With PBEsol ΔSCF on r²SCAN+rVV10 geometries, we obtain for a C atom (bonded to 3 H and F) of intact adsorbed CH3F on amorphous Al2O3 bearing 7.2 OH groups per square nanometer (at a coverage of 0.90/nm²) (remark: not checked against measurements; one small patch, and a learned potential made the glass; the surface is metastable, as it has a lower form; less sure, as electrons probably drifted into a level that the hole pulls down) a C 1s binding energy shift relative to C bonded to 3 H and F in gas-phase CH3F of -0.51 eV.
With HSE06, we obtain for O vacancy decorated with 2 H atoms near the amorphous HfO2/amorphous InGaZn4O7 interface (6.7 Å deep in a-InGaZn4O7, measured from interface 1) (remark: one site in one model; the passivant doesn't stay bonded at the defect) a spin-only total magnetic moment of the supercell, charge state +4 of 0.00 Bohr magnetons.
Calculations on the band of the torsion of OH bonded to Hf (one mode per cell) at the reacting site before the step Hf-O-H* + SiCl4 → Hf-O-SiCl3* + HCl (earlier: HfCl4 binds at O-H and loses Cl as HCl, then H2O replaces the grafted group's Cl with OH, releasing HCl (three times)) on α-cristobalite SiO2(101) with 4.9 single silanols per nm² (1.6 nm² cell) with PBEsol (remark: not checked against measurements; less sure, as it couples to atoms that were held; rough, from few k-points) yield an integrated IR absorption intensity per cell, summed over both in-plane polarisations of 9.2 km/mol.
Calculations on the reaction CCHCH(O)CHCHC* → CCHCHC(O)CHC* + H* on Ru(10-15) with rev-vdW-DF2 (remark: this method missed its lab check) yield an Ea from the adsorbed reactant of 1.06 eV.